Calculated properties

orthorhombic Ba2ZnSb2 (Ibam), (010) slab by r²SCAN+rVV10 => valence band maximum below the vacuum level 3.0 eV